First-principles data

| Crystal | Symmetry | System | Theory | θ_D from the mean sound velocity [K] |
|---|---|---|---|---|
| AgPd₂Zn | No. 123 | relaxed from Cmmm | PBEsol | 275.5 |
| Lu₃Si₇ | No. 65 | - | PBEsol | 391.9 |
| PtAuPb₂ | No. 51 | - | PET-OMAD-S (machine-learned potential) | 129.4 |
| RbZnP | P-6m2 | - | r2SCAN | 297.3 |